{"formula": "rhombohedral lithium scandium tetrafluoride", "sg": "No. 166", "case": "at p = 5 GPa", "xc": "DFT-PBEsol", "calculated lowest direct bandgap [eV]": 5.940}